Simulation summary

crystal, theory, atomic volume [Å³ per atom]
delafossite palladium cobaltate, GGA-PBE, 11